Simulation summary

We ran hybrid DFT (HSE06) on LuCo2Ge2 (I4/mmm) and found that its N(E) within ~0.2 eV of E_F is 0.228 states/eV per atom.